Simulation summary

LAK on r2SCAN geometries gives an O atom (bonded to 1 In and 2 Ga at 1.85 to 2.23 Å) in amorphous In-Ga mixed oxide with a molar In-to-Ga ratio of 1:5 (defect-free, quenched sample 5) (remark: such values missed their lab check; a learned potential made the glass) a ¹⁷O quadrupolar coupling constant C_Q of 4.31 MHz.